First-principles data

At the DFT (PBEsol) level, a neutral missing O atom (VO) (site 4 of 8) in LaAlTa2O8 (Cm) (48 atoms per supercell) shows a total magnetization of the cell of 2 μ_B and a max. atomic spin moment ms of 0.320 μ_B. According to DFT (PBEsol), Er at the Nb position (ErNb) in Mg3Nb6O11 (P-3m1) (on 1 of 12 sublattice sites) (remark: doubtful) has a total magnetization of the cell of 2 μ_B and a max. atomic spin moment ms of 2.597 μ_B. At the DFT (r2SCAN) level, F substituting for O (next to 2 U) in K4BaU3O12 (Im-3m) (1 in 24) shows a total magnetization of the cell of 1 μ_B and a max. atomic spin moment ms of 0.402 μ_B. At the WC level, a neutral missing In atom (VIn) (site 7 of 7) in In7P2Sb5 (Cm) (42 atoms per supercell) (remark: doubtful: the moment doesn't fit the electron count, so bands are partly filled on this k-mesh) shows a total magnetization of the cell of 0.779 μ_B and a max. atomic spin moment ms of 0.499 μ_B. According to r2SCAN+rVV10, a neutral missing In atom (VIn) (site 2 of 2) in CdIn2Se4 (I-42m) (28 atoms per supercell) has a total magnetization of the cell of 1 μ_B and a max. atomic spin moment ms of 0.253 μ_B. According to DFT (LDA), a neutral missing O atom (VO) (site 2 of 3) in ordered KTa0.5Nb0.5O3 (Imm2) (30 atoms per supercell) (remark: doubtful) has a total magnetization of the cell of 0.428 μ_B and a max. atomic spin moment ms of 0.137 μ_B. At the DFT (r2SCAN) level, neutral antisite Ba on the La sublattice (BaLa) in BaLa2RuO6 (R-3) (40 atoms per supercell) shows a total magnetization of the cell of 9 μ_B and a max. atomic spin moment ms of 1.794 μ_B. At the GAM level, Bi at the Si position (BiSi) in Sr2ZnSi2O7 (P-42_1m) (on 1 of 8 sublattice sites) shows a total magnetization of the cell of 0.999 μ_B and a max. atomic spin moment ms of 0.337 μ_B. According to DFT (r2SCAN), Cu at the Zn position (CuZn) in MgCdZnSe3 (Cm) (on 1 of 6 sublattice sites) has a total magnetization of the cell of 1 μ_B and a max. atomic spin moment ms of 0.391 μ_B. At the r2SCAN+rVV10 level, Lu at the Sn position (LuSn) (site 1 of 2) in SnS2 (R-3m) (on 1 of 12 sublattice sites) shows a total magnetization of the cell of 1 μ_B and a max. atomic spin moment ms of 0.113 μ_B. At the SCAN+rVV10 level, a neutral missing Bi atom (VBi) in SrCuBiS3 (Cmcm) (36 atoms per supercell) shows a total magnetization of the cell of 3 μ_B and a max. atomic spin moment ms of 0.285 μ_B. According to v2-sregTM, a neutral missing Sc atom (VSc) (site 1 of 2) in YSc3In2N6 (P2/m) (24 atoms per supercell) (remark: doubtful: the moment doesn't fit the electron count, so bands are partly filled on this k-mesh) has a total magnetization of the cell of 2.123 μ_B and a max. atomic spin moment ms of 0.282 μ_B. At the PBEsol+D3(BJ) level, a neutral interstitial Cu atom (Cu_i) in ordered Cs0.5K0.5MgSb (P4mm) (24 atoms per supercell) (remark: doubtful: the moment doesn't fit the electron count, so bands are partly filled on this k-mesh) shows a total magnetization of the cell of 0.714 μ_B and a max. atomic spin moment ms of 0.252 μ_B. According to DFT (PBEsol), Cu at the Hf position (CuHf) in orthorhombic-II HfO2 (12.5% Cu substitution) has a total magnetization of the cell of 1 μ_B and a max. atomic spin moment ms of 0.338 μ_B. At the r2SCAN+rVV10 level, Ir at the Ge position (IrGe) in GeS2 (I-42d) (on 1 of 10 sublattice sites) shows a total magnetization of the cell of 1 μ_B and a max. atomic spin moment ms of 0.403 μ_B. According to DFT (PBEsol), a neutral missing Zn atom (VZn) (site 2 of 5) in ordered Mg0.25Cd0.125Zn0.625O (P3m1) (64 atoms per supercell) (remark: doubtful: the moment doesn't fit the electron count, so bands are partly filled on this k-mesh) has a total magnetization of the cell of 1.459 μ_B and a max. atomic spin moment ms of 0.349 μ_B. At the DFT (PBEsol) level, Pt substituting for V in B-V2O5 (C2/c) (8.33% Pt) shows a total magnetization of the cell of 1 μ_B and a max. atomic spin moment ms of 0.243 μ_B. According to DFT (r2SCAN), Pt at the Ni position (PtNi) (next to 10 Cu and 2 Ni) in Ni5Cu7 (C2/m) (on 1 of 15 sublattice sites) (remark: doubtful: two programs disagree under PBEsol) has a total magnetization of the cell of 5.16 μ_B. At the DFT (LDA) level, P substituting for Se in NaAlSe2 (I-42d) (1 in 16) shows a total magnetization of the cell of 1 μ_B and a max. atomic spin moment ms of 0.305 μ_B. According to LMBJ, a neutral Al vacancy (5-fold site) in Y4Al4O11 (Pm) (38-atom cell) has a total magnetization of the cell of 1 μ_B and a max. atomic spin moment ms of 0.098 μ_B. According to r2SCAN+rVV10, Ga at the Ti position (GaTi) (site 2 of 2) in La4Ti3O12 (R-3) (on 1 of 6 sublattice sites) has a total magnetization of the cell of 1 μ_B and a max. atomic spin moment ms of 0.188 μ_B. At the DFT (PBEsol) level, Al at the Fe position (AlFe) (site 1 of 2) in Rb4K2Fe2O5 (Cm) (on 1 of 4 sublattice sites) shows a total magnetization of the cell of 5 μ_B and a max. atomic spin moment ms of 3.147 μ_B. According to hybrid DFT (HSE06), Cr at the Fe position (CrFe) in FePd5Au2 (I4/mmm) (on 1 of 4 sublattice sites) (remark: doubtful: the cells may be in different spin or electronic states, so their differences needn't come from the stated change) has a total magnetization of the cell of 0.689 μ_B. According to r2SCAN-L, Cr at the Al position (CrAl) in YAlO3 (Pnma) (on 1 of 8 sublattice sites) has a total magnetization of the cell of 3 μ_B and a max. atomic spin moment ms of 2.697 μ_B. At the DFT (PBEsol) level, a neutral missing Co atom (VCo) (next to 9 Co and 3 Pd) in Co4PdNi (P-6m2) (54 atoms per supercell) (remark: doubtful) shows a total magnetization of the cell of 67.07 μ_B. At the DFT (r2SCAN) level, the neutral Al self-interstitial (Al_i) in ordered In0.375Al0.625P (R3m) (48 atoms per supercell) (remark: doubtful) shows a total magnetization of the cell of 0.086 μ_B and a max. atomic spin moment ms of 0.003 μ_B. According to rVV10, Te substituting for I (site 3 of 4) in HgI2Cl (P1) (1 in 16) has a total magnetization of the cell of 1 μ_B and a max. atomic spin moment ms of 0.371 μ_B. According to r2SCAN+rVV10, a neutral missing Ge atom (VGe) in PbGe2Br6 (R-3m) (36 atoms per supercell) (remark: doubtful) has a total magnetization of the cell of 2 μ_B. According to r2SCAN+D3(BJ), C at the N position (CN) in LaZrNO2 (Pnma) (on 1 of 8 sublattice sites) (remark: doubtful) has a total magnetization of the cell of 0.333 μ_B and a max. atomic spin moment ms of 0.166 μ_B. According to HLE16, Cu at the Cd position (CuCd) (site 2 of 6) in ordered CdS0.875Se0.125 (Pmm2) (on 1 of 16 sublattice sites) has a total magnetization of the cell of 0.999 μ_B and a max. atomic spin moment ms of 0.247 μ_B. According to DFT (r2SCAN), Au at the Co position (AuCo) (next to 4 Co, 4 Pd and 4 Pt) in Co5Pt3Pd2 (P4/mmm) (10% Au substitution) has a total magnetization of the cell of 22.27 μ_B. According to DFT (PBEsol), a neutral missing Cd atom (VCd) (next to 3 Se and 1 Te) in ordered Mg0.2Cd0.8Se0.4Te0.6 (Cm) (30 atoms per supercell) (remark: doubtful: the moment doesn't fit the electron count, so bands are partly filled on this k-mesh) has a total magnetization of the cell of 0.509 μ_B and a max. atomic spin moment ms of 0.079 μ_B.